Crystal  Symmetry  Case  Functional  Energy released on CO$_2$ uptake [eV per molecule]  Relative mass taken up as CO$_2$ in the first step [%]
Ba$_2$RhNbO$_6$  Fm$\bar{3}$m  -  r2SCAN  1.39  11.7
Sr$_2$MgWO$_6$  C2/m  -  r2SCAN  1.53  9.2
Rb$_3$Cu$_4$O$_8$  P$\bar{1}$  species: CO2  r2SCAN  1.43  10.3
NaMn$_2$O$_3$(OH)  P$\bar{1}$  species: CO2  r2SCAN+U+rVV10  1.37  11.1